{"compound": "rock-salt CSi", "space_group": "Fm-3m, No. 225", "method": "GFN1-xTB (tight binding)", "remark": "doubtful: it includes the strain energy of another functional's geometry", "energy relative to the R3m structure [meV/atom]": 872.1}